{"formula": "BaYAgTe3", "sg": "Cmcm", "case": "N on Te's site, site 4c at 0 0.08 0.25", "xc": "r2SCAN+rVV10 with HSE06 band edges", "(0/-) acceptor level above the valence band [eV]": 0.02, "(0/-) acceptor level below the conduction band [eV]": 1.34}